Task: estimate the r²SCAN result for Ga at the In position (GaIn) (8-fold site) in SrFe2In3 in No. 63 (1 in 12) (remark: not the ground state).
Answer: near-Fermi-level density of states (DOS, window half-width ≈ 0.4 eV) 0.562 states/eV per atom, DOS spin polarization near EF -39.60 %, net magnetic moment of the simulation cell (spin only) 21.28 Bohr magnetons and highest spin magnetic moment among all atomic sites 2.858 Bohr magnetons

Task: estimate the DFT-LDA result for Ir at the Co position (IrCo) in Mn3Co in No. 221 (1 in 8) (remark: doubtful).
Answer: near-Fermi-level density of states (DOS, window half-width ≈ 0.4 eV) 1.358 states/eV per atom

Q: What does DFT-LDA give for Pd substituting for Au in AuCu3 in Pmmm (1 in 8)?
A: The near-Fermi-level density of states (DOS, window half-width ≈ 0.4 eV) is 0.277 states/eV per atom.

Task: estimate the optB88-vdW result for Ti at the Sc position (TiSc) in Sc3RuGa3Ge2 in No. 157 (1 in 9).
Answer: near-Fermi-level density of states (DOS, window half-width ≈ 0.4 eV) 0.347 states/eV per atom

Task: estimate the r2SCAN+D3(BJ)+SOC result for Mo at the W position (MoW) (site 2 of 3) in TaW3N4 in No. 25 (1 in 12).
Answer: near-Fermi-level density of states (DOS, window half-width ≈ 0.4 eV) 0.442 states/eV per atom

Task: estimate the GGA-PBEsol result for Ba at the La position (BaLa) in La2Cu2O5 in No. 55 (1 in 8).
Answer: near-Fermi-level density of states (DOS, window half-width ≈ 0.4 eV) 0.239 states/eV per atom

Q: What does BEEF-vdW give for TmBi2O4Cl in No. 123?
A: The near-Fermi-level density of states (DOS, window half-width ≈ 0.4 eV) is 0.473 states/eV per atom, the DOS spin polarization near EF is -98.14 % and the highest spin magnetic moment among all atomic sites is 1.809 Bohr magnetons.

Q: What does HISS give for CuGeAsS in No. 160?
A: The near-Fermi-level density of states (DOS, window half-width ≈ 0.4 eV) is 0.004 states/eV per atom.